First-principles data

Formula	Case	Functional	Remark	Quadrupole coupling C_Q of ⁷¹Ga [MHz]	Field-gradient asymmetry η
amorphous GaZnO_x (Ga/Zn = 5/1)	Ga atom (bonded to 5 O; 3.07 Å from the defect) at interstitial H (charge +1; as a hydroxyl; nearest metals Ga at 2.4 Å, Ga at 2.4 Å, Ga at 2.8 Å, Ga at 3.0 Å and Ga at 3.1 Å)	r2SCAN	such values missed their lab check; a learned potential made the glass	8.9	0.70